compound & system & functional & remark & result \\
\hline
amorphous form of InGaZnO$_4$ & O atom (neighbours Ga at 1.85 Å (which has 4 O), Ga at 1.89 Å (4 O), Zn at 1.93 Å (4 O); 3.27 Å from the defect) at an O vacancy (charge +2; the missing O was bonded to 2 In and 1 Zn; nearest metals In at 2.2 Å, Ga at 2.4 Å, Zn at 2.7 Å, Ga at 3.0 Å and In at 3.0 Å), spectrum broadened by 1 eV, photon energies calibrated using the experimental ZnO peak & LAK with a full core hole on r2SCAN geometries & such values missed their lab check; a learned potential made the glass & E$_{onset}$ (O K-edge, σ = 0.25 Mb) 532.83 eV; absorption-weighted mean photon energy ⟨E⟩ at the O K edge from 528 to 548 eV 538.57 eV; energy position E$_{max}$ of the only O K-edge XAS maximum 535.4 eV \\
indium gallium oxide (amorphous, 3 In per 1 Ga) & O atom (neighbours In at 2.14 Å (which has 5 O), In at 2.18 Å (6 O), In at 2.29 Å (4 O), In at 2.34 Å (6 O); 2.76 Å from the defect) at an O vacancy (charge 0; the missing O was bonded to 3 In; nearest metals In at 1.7 Å, In at 2.0 Å, In at 2.1 Å, In at 3.7 Å and In at 3.7 Å), spectrum broadened by 1 eV, photon energies calibrated using the experimental ZnO peak & r2SCAN with half a core hole & such values missed their lab check; a learned potential made the glass; the structure isn't a minimum in HSE06; it may ionize in a larger cell & E$_{onset}$ (O K-edge, σ = 0.25 Mb) 530.92 eV; absorption-weighted mean photon energy ⟨E⟩ at the O K edge from 528 to 548 eV 537.65 eV; position of the 1st of 3 absorption peaks at the O K edge 533.4 eV; O K-edge absorption peak energy (2nd of 3 peaks) 535.1 eV; O K-edge XANES peak position (peak 3 of 3) 536.9 eV \\